First-principles data

At the r2SCAN+rVV10 level, a single Sb adatom at a B step (with a triangular microfacet) of Ti(0001) shows an E_step − E_terrace (adatom at the lower step edge) of -0.727 eV.
According to r2SCAN+rVV10, a single In adatom at a close-packed step of Nb(110) (remark: the program warned about an electronic state; the slab's magnetism may be an artefact) has an E_step − E_terrace (adatom at the lower step edge) of -0.930 eV.
At the r2SCAN+rVV10 level, a Rh monomer at a close-packed step on Pt(100) (remark: functionals disagree on its spin) shows an E_step − E_terrace (adatom at the lower step edge) of -0.215 eV.
According to RPBE, Au/Co(0001) (single adatom, B step, triangular microfacet) has an E_step − E_terrace (adatom at the lower step edge) of -0.347 eV.
At the DFT (PBEsol) level, a lone Ir adatom at a square-microfaceted A step on Hf(0001) shows an E_step − E_terrace (adatom at the lower step edge) of -0.858 eV.
According to RPBE, a lone Al adatom at a square-microfaceted A step on Ir(111) has an E_step − E_terrace (adatom at the lower step edge) of -1.286 eV.
At the r2SCAN+rVV10 level, a Hf monomer at a close-packed step on Ag(100) (remark: the adatom is metastable, as it's lower once it enters or rearranges the surface) shows an E_step − E_terrace (adatom at the lower step edge) of -0.634 eV.
According to RPBE, a single Pt adatom at a B step (with a triangular microfacet) of Zr(0001) (remark: the program warned about an electronic state; the slab's magnetism may be an artefact) has an E_step − E_terrace (adatom at the lower step edge) of -0.189 eV.
At the DFT (PBEsol) level, a Mn monomer at a close-packed step on Al(100) (remark: the adatom is metastable, as it's lower once it enters or rearranges the surface) shows an E_step − E_terrace (adatom at the lower step edge) of -0.332 eV.
At the DFT (PBEsol) level, Ti/Os(0001) (single adatom, B step, triangular microfacet) shows an E_step − E_terrace (adatom at the lower step edge) of -0.635 eV.
According to RPBE, an isolated rhenium adatom at a B step on Re(0001) has an E_step − E_terrace (adatom at the lower step edge) of -0.630 eV.
According to RPBE, a single Ru adatom at an A step (with a square microfacet) of Mg(0001) (remark: the adatom is metastable, as it's lower once it enters or rearranges the surface) has an E_step − E_terrace (adatom at the lower step edge) of -1.240 eV.
According to DFT (PBEsol), a Sn monomer at a close-packed step on V(110) has an E_step − E_terrace (adatom at the lower step edge) of -0.943 eV.
According to r2SCAN+rVV10, Mg/Ru(0001) (single adatom, B step, triangular microfacet) (remark: the slab's magnetism may be an artefact) has an E_step − E_terrace (adatom at the lower step edge) of -0.434 eV.
At the RPBE level, In/Au(111) (single adatom, B step, triangular microfacet) shows an E_step − E_terrace (adatom at the lower step edge) of -0.204 eV.